Calculated properties

HfZrN2 [C2/m], (010) surface, 4.8 Å film by PBEsol → surface energy per unit area 3.07 J m-2
Ti₃MoSi₈ (titanium molybdenum silicide) [C2, #5] by r2SCAN → mean density of states in a window of roughly ±0.4 eV centred on EF 0.375 states/eV per atom